DFT results

compound; system; functional; remark; energy of the proposed path's top above the adsorbed reactant [eV]
Ni(CO)4* → Ni(CO)3* + CO* over NiAl(110) terminated by Al and Ni, CH3CH(CH2)CH3 precoverage 2.1 nm⁻²; 0.94 nm² cell; RPBE//rev-vdW-DF2; "an adsorbed state may be short-lived; no saddle, as the path falls straight to the products; the reactant is unbound in this method, so this means little; the top lies below the separated reactants or products"; -0.23
scission of surface-bound Hf(NH3)Br4 into surface-bound HfBr4 and NH3 on the Hf/N termination of HfN(100); -; r²SCAN+rVV10//rev-vdW-DF2; "the same calculation in rev-vdW-DF2 missed its lab check; a stray imaginary mode, so a lower structure may lie near; no saddle was found on the path"; 1.15
the reaction RhH(CO)4* → RhH(CO)3* + CO* on Rh(111) precovered with 6.0 NH per nm²; 1.01 nm² cell; rev-vdW-DF2; "this method missed its lab check on clean surfaces' barriers; a bond is so stretched that an adsorbate may be little more than its pieces; the layer rearranges into a higher form than its reference, and a lower one may exist; an adsorbed state may be short-lived; it may split as it lands; no saddle, as the path falls straight to the products"; 0.05